First-principles data

Ca$_{3}$GaN$_{3}$ (P2$_{1}$/c, monoclinic) was studied in TASK, where its calculated excess of the least direct gap over the band gap in TASK equals 0.00 eV.

Within TASK, RbLiCeO$_{3}$ (Cmcm, orthorhombic) is found to have a calculated excess of the least direct gap over the band gap in TASK of 0.09 eV.

Within TASK, ordered Mg$_{0.25}$Zn$_{0.75}$Te (I-42m, tetragonal) is found to have a calculated excess of the least direct gap over the band gap in TASK of 0.00 eV.

Ca$_{3}$Sn$_{2}$O$_{7}$ (Cmc2$_{1}$, orthorhombic) was studied in TASK, where its calculated excess of the least direct gap over the band gap in TASK equals 0.01 eV.

LaCuTe2 (P21/c) was studied in TASK, where its calculated excess of the least direct gap over the band gap in TASK equals 0.00 eV.

Hf$_{3}$SnO$_{8}$ (P-1, triclinic) was studied in TASK, where its calculated excess of the least direct gap over the band gap in TASK equals 0.03 eV.

Within TASK, Cu$_{2}$ZnSiSeS$_{3}$ (Cm, monoclinic) is found to have a calculated excess of the least direct gap over the band gap in TASK of 0.00 eV.

Ba2YF7 (C2/c) was studied in TASK, where its calculated excess of the least direct gap over the band gap in TASK equals 0.05 eV.